Simulation summary

Within rev-vdW-DF2, the MoO dissociation step (MoO(a) → Mo(a) + O(a)) on Mo(110) with an existing carbon adlayer of 7.1 atoms/nm² (1.12 nm² cell) (remark: this method missed its lab check on clean surfaces' barriers; the surface itself rearranges; the layer rearranges into a higher form than its reference, and a lower one may exist; the layer has a lower arrangement that the search missed; the search may have missed a lower arrangement of the layer; may include a further rebuilding of the surface; only an estimate, as no saddle converged) is found to have an activation energy (E_a) relative to the adsorbed reactant state of 0.92 eV.
the reaction CH2CNH* → CH2CN* + H* on Ni/Si-terminated NiSi(111) was studied in r2SCAN+rVV10//rev-vdW-DF2 (remark: the same calculation in rev-vdW-DF2 missed its lab check; the surface itself rearranges), where its activation energy (E_a) relative to the adsorbed reactant state equals 1.30 eV and its transition-state energy referenced to the vapor-phase reactant equals -1.68 eV.
the bond scission of adsorbed SiCl2CH3 that gives SiClCH3* and Cl* on ruthenium (0001) was studied in optB88-vdW//rev-vdW-DF2 (remark: the same calculation in rev-vdW-DF2 missed its lab check), where its activation energy (E_a) relative to the adsorbed reactant state equals 0.14 eV.
the reaction cyclo[CH2CH2CHCHCH]* → CpH* + H* on Si-terminated TaSi2(10-12) was studied in r2SCAN+rVV10//rev-vdW-DF2 (remark: the same calculation in rev-vdW-DF2 missed its lab check), where its activation energy (E_a) relative to the adsorbed reactant state equals 1.16 eV.
Sc(CH3C(CH2)CH3)Cl2(ad) → ScCl2(ad) + CH3C(CH2)CH3(ad) on Al3Sc(111) (Al/Sc termination) was studied in RPBE//rev-vdW-DF2 (remark: only an estimate, as no saddle converged), where its activation energy (E_a) relative to the adsorbed reactant state equals 0.47 eV.
WO2I_ads → WOI_ads + O_ads on silicon-terminated tetragonal WSi2(112) was studied in optB88-vdW//rev-vdW-DF2 (remark: the same calculation in rev-vdW-DF2 missed its lab check; the saddle has no imaginary mode on a rigid slab), where its activation energy (E_a) relative to the adsorbed reactant state equals 1.17 eV.
the reaction Ir(EtCp)* → Ir(cyclo[C(CHCH3)CHCHCHCH])* + H* on Al/Ir-terminated IrAl(110) was studied in rev-vdW-DF2 (remark: this method missed its lab check), where its activation energy (E_a) relative to the adsorbed reactant state equals 0.61 eV.
Within optB88-vdW//rev-vdW-DF2, dissociation of adsorbed CH3CH2CH2 into CH3CHCH2* and H* on Al-terminated Al3Ti(110) (remark: the same calculation in rev-vdW-DF2 missed its lab check) is found to have an activation energy (E_a) relative to the adsorbed reactant state of 1.18 eV.
CCHCHCHCO(a) → CCHCHCHC(a) + O(a) on the Rh(111) surface with a preadsorbed oxygen density of 7.9 atoms/nm² (1.01 nm² cell) was studied in RPBE//rev-vdW-DF2 (remark: the layer rearranges into a higher form than its reference, and a lower one may exist; the barrier may be too high, as the path starts above the reactants' lowest state; the search may have missed a lower arrangement of the layer), where its activation energy (E_a) relative to the adsorbed reactant state equals 1.90 eV and its reverse activation barrier from the separately adsorbed products equals 1.27 eV.
Within optB88-vdW//rev-vdW-DF2, the reaction Mo((CH3)3CN)(N(CH3)2)* → Mo((CH3)3CN)* + N(CH3)2* on Si-terminated tetragonal MoSi2(112) (remark: the same calculation in rev-vdW-DF2 missed its lab check; only an estimate, as no saddle converged) is found to have an activation energy (E_a) relative to the adsorbed reactant state of 0.78 eV.
*SiI2CH2CHCH2 → *CH2CHCH2 + *SiI2 on the Si-terminated (111) facet of CoSi2 was studied in optB88-vdW//rev-vdW-DF2 (remark: the same calculation in rev-vdW-DF2 missed its lab check), where its activation energy (E_a) relative to the adsorbed reactant state equals 0.44 eV.
cyclo[C(O)CCHCHCHCHCHCH]* + * → cyclo[C(O)CCCHCHCHCHCH]* + H* over Cu(111) was studied in rev-vdW-DF2 (remark: this method missed its lab check), where its activation energy (E_a) relative to the adsorbed reactant state equals 1.39 eV.
the reaction SiHF3* → SiHF2* + F* on Si-terminated MnP-type RhSi(011) (axes b < a < c) was studied in optB88-vdW//rev-vdW-DF2 (remark: the same calculation in rev-vdW-DF2 missed its lab check; only an estimate, as no saddle converged), where its activation energy (E_a) relative to the adsorbed reactant state equals 0.07 eV and its transition-state energy referenced to the vapor-phase reactant equals -0.25 eV.
the decomposition of *CH3CC to *CH3C and *C over CsCl-type RuSi(110) with mixed Ru/Si termination was studied in rev-vdW-DF2 (remark: this method missed its lab check; a much lower path may exist), where its activation energy (E_a) relative to the adsorbed reactant state equals 1.56 eV.
the reaction Ni(Cp)* → Ni(cyclo[CCHCHCHCH])* + H* on Al/Ni-terminated NiAl(110) precovered with 3.2 I per nm² (0.94 nm² cell) was studied in optB88-vdW//rev-vdW-DF2 (remark: the same calculation in rev-vdW-DF2 missed its lab check on clean surfaces' barriers; the barrier may be too high, as the path starts above the reactants' lowest state), where its activation energy (E_a) relative to the adsorbed reactant state equals 2.14 eV and its reverse activation barrier from the separately adsorbed products equals 1.05 eV.
Within rev-vdW-DF2, the formation of CH3NCH2* and an adsorbed hydrogen atom from N(CH3)2* on silicon-terminated C49-type TiSi2(021) (Miller indices for a < c < b) (remark: this method missed its lab check) is found to have an activation energy (E_a) relative to the adsorbed reactant state of 1.37 eV.
the reaction Ir(MeCp)* → Ir* + (MeCp)* on Ir(111) was studied in optB88-vdW//rev-vdW-DF2 (remark: the same calculation in rev-vdW-DF2 missed its lab check; DFT didn't follow the whole path), where its activation energy (E_a) relative to the adsorbed reactant state equals 1.34 eV.
Within RPBE//rev-vdW-DF2, the bond scission of adsorbed CH3CN that gives CH2CN* and H* on nickel (111) is found to have an activation energy (E_a) relative to the adsorbed reactant state of 1.11 eV and a transition-state energy referenced to the vapor-phase reactant of 0.57 eV.
Within rev-vdW-DF2, the reaction Hf(NH2)(HI)I2* → Hf(NH2)I2* + HI* on Hf/N-terminated HfN(100) (remark: this method missed its lab check; the program warned about an electronic state; freeing the products takes more than this barrier; a reactant or product has no intact minimum) is found to have an activation energy (E_a) relative to the adsorbed reactant state of 0.17 eV.
Within rev-vdW-DF2, Ta(N(CH3)2)4* dissociation to Ta(N(CH3)2)3* + N(CH3)2* on the Al termination of Al3Ta(110) (remark: this method missed its lab check; the barrier may be too low, as DFT didn't follow the whole path) is found to have an activation energy (E_a) relative to the adsorbed reactant state of 0.56 eV.
RhI(ads) → Rh(ads) + I(ads) on mixed Al/Rh-terminated RhAl(110) was studied in RPBE//rev-vdW-DF2, where its activation energy (E_a) relative to the adsorbed reactant state equals 0.31 eV.
the reaction COH* → CO* + H* on W(110) was studied in RPBE//rev-vdW-DF2, where its activation energy (E_a) relative to the adsorbed reactant state equals 1.09 eV.
Within RPBE//rev-vdW-DF2, the reaction TaN* → Ta* + N* on N-terminated ε-TaN(10-11) (remark: the barrier may be far too high, as the path may not begin at the reactant's lowest pose) is found to have an activation energy (E_a) relative to the adsorbed reactant state of 1.78 eV.
the reaction SiCl2CH3* → CH3* + SiCl2* on Ni-terminated δ-Ni2Si(100) (axes b < a < c) was studied in rev-vdW-DF2 (remark: this method missed its lab check), where its activation energy (E_a) relative to the adsorbed reactant state equals 0.83 eV.
Within rev-vdW-DF2, the reaction PO* → O* + P* on Si-terminated PtSi(011) (axes b < a < c) (remark: this method missed its lab check) is found to have an activation energy (E_a) relative to the adsorbed reactant state of 1.01 eV.
Within RPBE//rev-vdW-DF2, CH3CH(ads) → CH3(ads) + CH(ads) on mixed-terminated (N/Ti) TiN(100) is found to have an activation energy (E_a) relative to the adsorbed reactant state of 1.34 eV.
Within optB88-vdW//rev-vdW-DF2, the reaction CH3N* → CH3* + N* on Al-terminated RuAl(100) (remark: the same calculation in rev-vdW-DF2 missed its lab check) is found to have an activation energy (E_a) relative to the adsorbed reactant state of 1.76 eV.
Within RPBE//rev-vdW-DF2, the surface reaction CH3N(ads) → CH3(ads) + N(ads) on the Mo/N termination of β-Mo2N(001) is found to have an activation energy (E_a) relative to the adsorbed reactant state of 1.10 eV.
Within rev-vdW-DF2, dissociation of adsorbed SiHCl2 into SiCl2* and H* on Si-terminated Mo3Si(110) (remark: this method missed its lab check) is found to have an activation energy (E_a) relative to the adsorbed reactant state of 0.40 eV.
H2* dissociation into 2 H* on the Co/Si-terminated CoSi(100) surface was studied in rev-vdW-DF2 (remark: this method missed its lab check), where its activation energy (E_a) relative to the adsorbed reactant state equals 0.43 eV and its transition-state energy referenced to the vapor-phase reactant equals -0.23 eV.
Within optB88-vdW//rev-vdW-DF2, dissociation of adsorbed SiCl2I2 into SiClI2* and Cl* on Si-terminated NiSi2(111) (remark: the same calculation in rev-vdW-DF2 missed its lab check; a lower path, on which other bonds change too, may exist) is found to have an activation energy (E_a) relative to the adsorbed reactant state of 0.77 eV and a transition-state energy referenced to the vapor-phase reactant of 0.04 eV.
hydrogen transfer from adsorbed CH2NH to the Si-terminated HfSi(210) surface (b < c < a setting) to form adsorbed CHNH was studied in optB88-vdW//rev-vdW-DF2 (remark: the same calculation in rev-vdW-DF2 missed its lab check), where its activation energy (E_a) relative to the adsorbed reactant state equals 0.76 eV and its transition-state energy referenced to the vapor-phase reactant equals -1.11 eV.